At the the study of doping limits (r2SCAN, against HSE06's band edges) level, tetragonal copper gallium aluminum sulfide Cu$_2$GaAlS$_4$ [I$\bar{4}$] shows a n-type doping limit below the conduction-band bottom of 1.03 eV, a p-type doping limit above the valence-band top of -0.27 eV and a lower doping limit of -0.27 eV.